First-principles data

CaLa2Te4 (I-42d) / r²SCAN+rVV10 / E_form -1.88 eV/atom
U11N9 (C2/m) / r²SCAN / calculated density 14.71 g/cm3 / E_hull (compound itself excluded from the hull) 48 meV/atom / energy of cohesion 6.48 eV/atom / electronic DOS g(E_F) 0.84 per eV per atom